Computed values

Task: estimate the PBEsol on r²SCAN+rVV10 geometries result for rock-salt MgO with 2 Be for Mg in 16 formula units (one quasi-random cell, (001) film clamped to the lattice of TiN, space group P1, pseudocubic axes a ≤ b) (remark: this method missed its lab check).
Answer: electronic contribution to the permittivity along a 3.20, ε∞ along b 3.22 and ε∞ (E ∥ c) 3.16

Task: estimate the PBEsol on r²SCAN+rVV10 geometries result for rutile TiO2 ((100) film at -0.5% biaxial strain, space group Pnnm, the ideal rutile cell's axes) (remark: this method missed its lab check).
Answer: electronic contribution to the permittivity along a 7.40, ε∞ along b 7.32 and ε∞ (E ∥ c) 8.84